First-principles data

PBE0-D3(BJ)//ωB97X-D3(BJ) run on gaseous RhOF2⁻, triplet, anion of: difluorooxorhodium (remark: the singlet is spin-contaminated, so the true gap is probably about twice this) finished: ΔE_elec(singlet − triplet) = 0.26 eV
PBE0-D3(BJ)//ωB97X-D3(BJ) run on gaseous MoCpCl2⁺, triplet, cation of: dichloro(cyclopentadienyl)molybdenum (remark: the singlet is spin-contaminated, so the true gap is probably about twice this) finished: ΔE_elec(singlet − triplet) = 0.27 eV
B2GP-PLYP-D3(BJ)//ωB97X-D3(BJ) run on gaseous WOCl3⁻, triplet, anion of: trichlorooxotungsten (remark: the singlet is spin-contaminated, so the true gap is probably about twice this) finished: ΔE_elec(singlet − triplet) = 0.27 eV
r2SCAN-D4//ωB97X-D3(BJ) run on gaseous Ru(EtCp)⁻, triplet, anion of: (ethylcyclopentadienyl)ruthenium (remark: the singlet is spin-contaminated, so the true gap is probably about twice this; a ground state's spin is unsure) finished: ΔE_elec(singlet − triplet) = 0.28 eV